{"formula": "hexagonal CaPd6As4", "sg": "P-6m2", "case": "neutral v_As center (6-fold site), simulation box of 33 atoms", "xc": "GGA-PBEsol", "density of states within about 0.4 eV of the Fermi energy [states/eV per atom]": 0.540}
{"formula": "scheelite-type lutetium orthovanadate", "case": "Gd_V center, 1 out of 4", "xc": "HSE06", "theoretical highest occupied to lowest unoccupied eigenvalue gap [eV]": 2.207, "net spin magnetic moment per cell [μ_B]": 5, "highest spin moment of any atom [μ_B]": 6.798}
{"formula": "monoclinic MgZn3W4O16", "sg": "P2", "case": "S_O center (site 8 of 8), 1 out of 32", "xc": "LDA", "theoretical largest spacing between adjacent energy levels near the Fermi level [eV]": 1.910, "theoretical highest occupied to lowest unoccupied eigenvalue gap [eV]": 1.910}
{"formula": "triclinic GaAl6P3As4", "sg": "P-1", "case": "neutral v_Al center (next to 3 As and 3 P), simulation box of 28 atoms", "xc": "GGA-PBEsol", "density of states within about 0.4 eV of the Fermi energy [states/eV per atom]": 0.416}
{"formula": "trigonal CoCu3Al6", "sg": "P3m1", "case": "(11-20) facet, slab thickness = 6.1 Å", "xc": "GGA-PBEsol", "surface energy γ [J/m2]": 1.52}
{"formula": "tetragonal TmCo2B2C", "sg": "I4/mmm", "xc": "MS0", "density of states within about 0.2 eV of the Fermi energy [states/eV per atom]": 0.412, "spin polarisation near the Fermi level [%]": -43.32, "highest spin moment of any atom [μ_B]": 1.717}
{"formula": "triclinic InSb3S2Te4", "sg": "P1", "case": "2D form, number of layers: 2", "xc": "HSE06+D3(BJ)", "CBM effective mass [mₑ]": 0.37}
{"formula": "tetragonal Mg5Zn", "sg": "P4/mmm", "xc": "r²SCAN", "a-axis lattice constant [Å]": 3.162, "cell parameter along the c axis [Å]": 12.57}
{"formula": "hexagonal MoIr3", "sg": "P6_3/mmc", "case": "Co_Mo center, Co doping level: 25%", "xc": "PBEsol+DMFT", "maximum long-time d-shell magnetic moment in the paramagnetic phase [μ_B]": 0.993, "highest instantaneous on-site magnetic moment of the d electrons [μ_B]": 1.752}
{"formula": "orthorhombic La2Ni2GeAs", "sg": "Amm2", "xc": "GGA-PBEsol", "density of states within about 0.4 eV of the Fermi energy [states/eV per atom]": 0.720}
{"formula": "tetragonal LaPtGe3", "sg": "I4mm", "xc": "HISS", "density of states within about 0.2 eV of the Fermi energy [states/eV per atom]": 0.200}
{"formula": "trigonal Y6RuIn2", "sg": "P31m", "case": "Sn_In center, 1 out of 6", "xc": "BLYP", "density of states within about 0.4 eV of the Fermi energy [states/eV per atom]": 1.122}
{"formula": "tetragonal Sr8Ca", "sg": "I4/mmm", "case": "(001) facet, slab thickness = 11.8 Å", "xc": "BEEF-vdW", "remark": "doubtful: it includes the strain energy of another functional's geometry", "surface energy γ [J/m2]": 0.39}
{"formula": "orthorhombic Hf4TiC2N3", "sg": "Immm", "xc": "LDA", "density of states within about 0.2 eV of the Fermi energy [states/eV per atom]": 0.320}
{"formula": "orthorhombic AgHS", "sg": "Ama2", "case": "(110) facet, slab thickness = 8.6 Å", "xc": "GGA-PBEsol", "surface energy γ [J/m2]": 0.16}
{"formula": "tetragonal Sc2Pd2Sn", "sg": "P4/mbm", "case": "(100) facet, slab thickness = 3.7 Å", "xc": "r²SCAN", "density of states within about 0.2 eV of the Fermi energy [states/eV per atom]": 0.436}